{"formula": "fluorite-type NiSi2(111) surface", "case": "15.6 Å film", "expt.": "NiSi2 (Fm-3m): work function = 5.03 eV", "xc": "RPBE", "work function [eV]": 4.42}
{"formula": "CaIrO3", "sg": "Cmcm", "xc": "r²SCAN", "density of states within about 0.4 eV of the Fermi level [states/eV per atom]": 0.323, "spin polarisation near the Fermi level [%]": -35.94}
{"formula": "W2Se3S", "sg": "Cm", "case": "free-standing 2D crystal, 1 layer", "xc": "PBE+D3(BJ)", "electron affinity [eV]": 3.51}
{"formula": "PrAg2Si2", "sg": "I4/mmm", "case": "(100) surface, 4.2 Å film", "xc": "PBE", "theoretical band gap [eV]": 0.00}
{"formula": "HfO2", "sg": "P42/nmc", "expt.": "HfO2 (amorphous): band gap = 5.7 eV (electron energy loss spectroscopy)", "xc": "PBE", "theoretical band gap [eV]": 4.68}
{"formula": "Sn3SiGe2C2", "sg": "Cmm2", "xc": "r²SCAN", "theoretical band gap [eV]": 0.00}
{"formula": "W3MoSi8", "sg": "P2/m", "xc": "PBEsol", "remark": "doubtful: the average over energy may be far from the value at the Fermi level itself, and can even change the other way", "density of states within about 0.4 eV of the Fermi level [states/eV per atom]": 0.122}
{"formula": "TaSi3C4", "sg": "P3m1", "case": "Sc_Ta defect, 1 in 4", "xc": "PBE", "substitution energy [eV]": -0.50}